First-principles data

Tm5Ir3 (P4/ncc, no. 130) was studied in DFT (r2SCAN), where its DOS at E_F equals 0.56 per eV per atom.

Within r2SCAN+U, KMn3FeO8 (Cm) is found to have a formation energy of -1.91 eV per atom.

Ti2Ta4Ga3C3 (C2/c) was studied in DFT (r2SCAN), where its PDOS(E_F) of titanium 3d orbitals per eV per atom of Ti equals 0.53, its PDOS(E_F) of tantalum 5d orbitals per eV per atom of Ta equals 0.43, its PDOS(E_F) of gallium 4s orbitals per eV per atom of Ga equals 0.006, its PDOS(E_F) of gallium 4p orbitals per eV per atom of Ga equals 0.14 and its PDOS(E_F) of carbon 2p orbitals per eV per atom of C equals 0.052.

Rb2Cd3Cl8 (C2/m, no. 12) was studied in hybrid DFT (HSE06), where its calculated direct gap E_g^dir equals 5.13 eV and its calculated E_gap with SO coupling equals 5.04 eV.

Within r2SCAN+rVV10, La2CoSb4 (P-4m2, no. 115) is found to have a plasma energy of 3.63 eV, a v_F,rms of 5.78 ×10⁵ m/s, a ρ_0λ product of 24.2 ×10⁻¹⁶ Ω m², a minimum plasma frequency of 0.92 eV, a max. plasma freq. of 4.40 eV and a ρλ along the most favorable axis of 16.6 ×10⁻¹⁶ Ω m².

C3H6MnN4O4 (Pca21, no. 29) was studied in hybrid DFT (HSE06), where its calculated direct gap E_g^dir equals 4.79 eV.

Within r2SCAN+rVV10, Na3Eu3Bi2Sb (P-62m, no. 189) is found to have a formation energy of -0.90 eV per atom.

Na2MgHfTe4 (P2/m) was studied in r2SCAN+SOC, where its valence-band spin-splitting energy equals 0.00 meV, its α (VB spin splitting) equals 0.00 eV Å, its spin-orbit-induced spin splitting in the conduction band equals 0.00 meV and its coefficient α of the linear-in-k spin splitting in the conduction band equals 0.00 eV Å.